First-principles data

crystal & case & theory & remark & result \\
\hline
OH-terminated amorphous Al2O3 (7.2 OH nm⁻²) & iodoethane adsorbed, 1.11 nm² supercell & transition-state theory on rev-vdW-DF2//r2SCAN+rVV10 & not checked against measurements; one patch of a glass that a learned potential made; the slab has a lower form & Arrhenius activation energy of molecular desorption (250 °C) 0.48 eV; log10 of the rate constant of molecular desorption in s⁻¹ (150 °C) 10.6; log10 of the rate constant of molecular desorption in s⁻¹ (250 °C) 11.8; log10 of the rate constant of molecular desorption in s⁻¹ (350 °C) 12.5; log10 of the rate constant of molecular desorption in s⁻¹ (450 °C) 13.0 \\
OH-terminated amorphous SiO2 (4.1 OH nm⁻²) & butylphosphonic acid adsorbed, 1.45 nm² supercell & transition-state theory on r2SCAN+rVV10 & not checked against measurements; one patch of a glass that a learned potential made; the slab has a lower form & Arrhenius activation energy of molecular desorption (250 °C) 1.54 eV; log10 of the prefactor of molecular desorption in s⁻¹ (250 °C) 20.7; log10 of the rate constant of molecular desorption in s⁻¹ (150 °C) 2.3; log10 of the rate constant of molecular desorption in s⁻¹ (250 °C) 5.8; log10 of the rate constant of molecular desorption in s⁻¹ (350 °C) 8.2; log10 of the rate constant of molecular desorption in s⁻¹ (450 °C) 9.9 \\
amorphous Si3N4 with surface densities of 4.3 NH2 and 4.3 NH per nm² & (cyclopentadienyl)tris(dimethylamido)hafnium adsorbed on a full inhibitor layer of butanoic acid (bound by nPrCOOH + NH2* → C4H7O2* + NH3; 4.3 per nm²), less one molecule per cell,, 1.16 nm² supercell & transition-state theory on r2SCAN+rVV10 & not checked against measurements; one patch of a glass that a learned potential made; the slab has a lower form; with estimated vibrations & Arrhenius activation energy of molecular desorption (250 °C) 0.77 eV; log10 of the prefactor of molecular desorption in s⁻¹ (250 °C) 19.1; log10 of the rate constant of molecular desorption in s⁻¹ (250 °C) 11.7; log10 of the rate constant of molecular desorption in s⁻¹ (350 °C) 12.9 \\
bare W(110) surface & Mo(CO)6 adsorbed on a full inhibitor layer of 1,2,4-triazole (bound by triazole → C2H3N3*; 2.7 per nm²), less one molecule per cell,, 1.48 nm² supercell & transition-state theory on rev-vdW-DF2//r2SCAN+rVV10 & not checked against measurements; with estimated vibrations & Arrhenius activation energy of molecular desorption (250 °C) 4.55 eV; log10 of the rate constant of molecular desorption in s⁻¹ (150 °C) -34.8; log10 of the rate constant of molecular desorption in s⁻¹ (250 °C) -24.4; log10 of the rate constant of molecular desorption in s⁻¹ (350 °C) -17.3 \\
bare Ru(0001) surface & tetrakis(dimethylamido)hafnium adsorbed on a full inhibitor layer of 1,3-dimethylimidazol-2-ylidene (bound by IMe → C5H7N2* + ½ H2; 3.8 per nm²), less one molecule per cell,, 1.57 nm² supercell & transition-state theory on r2SCAN+rVV10 & not checked against measurements; with estimated vibrations & Arrhenius activation energy of molecular desorption (250 °C) 0.97 eV; log10 of the prefactor of molecular desorption in s⁻¹ (250 °C) 19.1; log10 of the rate constant of molecular desorption in s⁻¹ (150 °C) 7.6; log10 of the rate constant of molecular desorption in s⁻¹ (250 °C) 9.8; log10 of the rate constant of molecular desorption in s⁻¹ (350 °C) 11.3 \\
bare Mo(110) surface & MoOF4 adsorbed on a full inhibitor layer of acetylacetone (enol) (bound by Hacac → C5H7O2* + ½ H2; 3.3 per nm²), less one molecule per cell,, 1.54 nm² supercell & transition-state theory on rev-vdW-DF2//r2SCAN+rVV10 & not checked against measurements; its electronic state is in doubt; with estimated vibrations & Arrhenius activation energy of molecular desorption (400 °C) 2.49 eV; log10 of the rate constant of molecular desorption in s⁻¹ (250 °C) -6.9; log10 of the rate constant of molecular desorption in s⁻¹ (400 °C) -1.5; log10 of the rate constant of molecular desorption in s⁻¹ (550 °C) 1.9 \\
clean TiN(100) & bis(ethylcyclopentadienyl)ruthenium adsorbed on a full inhibitor layer of benzenethiol (bound by PhSH → C6H5S* + ½ H2; 2.8 per nm²), less one molecule per cell,, 1.78 nm² supercell & transition-state theory on rev-vdW-DF2//r2SCAN+rVV10 & not checked against measurements; its electronic state is in doubt; with estimated vibrations & Arrhenius activation energy of molecular desorption (250 °C) 0.67 eV; log10 of the rate constant of molecular desorption in s⁻¹ (150 °C) 10.2; log10 of the rate constant of molecular desorption in s⁻¹ (250 °C) 11.8; log10 of the rate constant of molecular desorption in s⁻¹ (350 °C) 12.8 \\
bare Cu(111) surface & bis(ethylcyclopentadienyl)ruthenium adsorbed on a full inhibitor layer of diethyl sulfide (bound by Et2S → C4H9S* + ½ H2; 2.7 per nm²), less one molecule per cell,, 1.48 nm² supercell & transition-state theory on rev-vdW-DF2//r2SCAN+rVV10 & not checked against measurements; with estimated vibrations & Arrhenius activation energy of molecular desorption (250 °C) 0.73 eV; log10 of the rate constant of molecular desorption in s⁻¹ (150 °C) 9.5; log10 of the rate constant of molecular desorption in s⁻¹ (250 °C) 11.2; log10 of the rate constant of molecular desorption in s⁻¹ (350 °C) 12.3 \\